Computed values

compound  space group  system  method  remark  result
monoclinic TaSn3S5Se3  No. 6  in the VSn3S5Se3 lattice  r2SCAN+rVV10  without LO-TO splitting  highest Γ-point phonon frequency 343 1/cm
trigonal InGa2TeSe2  No. 156  -  TASK  -  effective mass of electrons 0.22 mₑ
orthorhombic Li2CdI4  No. 65  -  r²SCAN  -  effective mass of electrons 0.44 mₑ
YSc2In2N5  Imm2  -  r2SCAN+SOC  doubtful: it includes the strain energy of another functional's geometry  formation energy per atom -1.2 eV/atom
orthorhombic Cs4K2Rb2Se3S  No. 42  -  PET-MAD-S 1.6+D3(BJ) (machine-learned potential)  -  Hill-averaged shear modulus GH 4.90 GPa; Young's modulus E in the Hill approximation 13.30 GPa; highest Γ-point phonon frequency of the simulation cell 155.1 1/cm; alloy formation enthalpy from the P-4m2 parent compounds Cs2KRbS2 and Cs2KRbSe2 2.033 meV/atom; ν (Hill average) 0.358; polycrystalline P-wave velocity 2.575 km s⁻¹
orthorhombic CdHg2ZnTeS3  No. 38  -  HSE06  -  formation energy per atom -0.5 eV/atom
rhombohedral Y3AlSb4  No. 160  -  r²SCAN  -  effective mass of electrons 0.14 mₑ
rock-salt ZrC  Fm-3m  +1.5% biaxial strain in the (110) plane  LDA+SOC  -  electronic DOS in a window of about ±0.2 eV centered on the Fermi energy 0.155 states/eV per atom; mean magnitude of the group velocity on the Fermi surface 5.291 10⁵ m/s